Compound  Space group  System  Functional  Remark  Result
Hf₃S₄Se₂  Cm  -  PBE  -  hole mass (harmonic mean over directions) 0.286 m_e
KLaTi2O6  I-42m  -  LDA  doubtful  hole mass (harmonic mean over directions) 1.200 m_e
NiTiCl6  R3  sheet, 1 layer  LDA  doubtful  hole mass (harmonic mean over directions) 2.448 m_e
Hf₂ZrS₆  C2/m  2D slab, 1 layer  PBE+D3(BJ)  -  hole mass (harmonic mean over directions) 0.254 m_e
Cd₂YBiO₄Br₂  Pm  -  PBEsol  doubtful  hole mass (harmonic mean over directions) 2.069 m_e
Pb2SeSO6  Pm  -  r2SCAN+rVV10  -  hole mass (harmonic mean over directions) 1.808 m_e
ordered AlSb₀.₂₅As₀.₇₅  P4̄3m  -  PBEsol  -  hole mass (harmonic mean over directions) 0.196 m_e; shear modulus (Hill average) 36.03 GPa; Young's modulus (Hill average) 91.56 GPa; highest zone-centre vibration of the computed cell 382.0 cm⁻¹; energy of mixing from AlSb and AlAs in the F-43m structure 27.39 meV/atom
ordered Mg₀.₅Zn₀.₅Cl₂  C2/m  -  LDA  doubtful  hole mass (harmonic mean over directions) 1.295 m_e
Al4AsP3  P-43m  -  PBE  -  hole mass (harmonic mean over directions) 0.317 m_e
ordered ZnTe₀.₂₅Se₀.₇₅  P4̄3m  -  PBE+U  -  hole mass (harmonic mean over directions) 0.211 m_e; shear modulus (Hill average) 25.21 GPa; Young's modulus (Hill average) 65.12 GPa; highest zone-centre vibration of the computed cell 194.0 cm⁻¹; energy of mixing from ZnSe and ZnTe in the F-43m structure 17.31 meV/atom
TiZrO4  P4/nbm  -  mBJ  doubtful  hole mass (harmonic mean over directions) 3.024 m_e
Li₈SiGeO₈  Amm2  -  LAK  doubtful  hole mass (harmonic mean over directions) 3.131 m_e
Li₃Ag₂F₅  Immm  -  PBE  doubtful  hole mass (harmonic mean over directions) 4.849 m_e
HfSn₂S₅Se  Cm  -  PBE+D3(BJ)  -  hole mass (harmonic mean over directions) 0.563 m_e
3R-MoSSe  R3m  2D slab, 1 layer  PBE+D3(BJ)  -  hole mass (harmonic mean over directions) 0.677 m_e
SnSSe  C2/m  2D slab, 2 layers  GLLB-SC  -  hole mass (harmonic mean over directions) 0.608 m_e